[r2SCAN+rVV10] Zn2GaSbN4 (P-3m1): density ρ = 7.02 g/cm3, decomposition energy ΔEd (compound minus competing phases) = 220 meV/atom, cohesive energy per atom = 3.55 eV atom⁻¹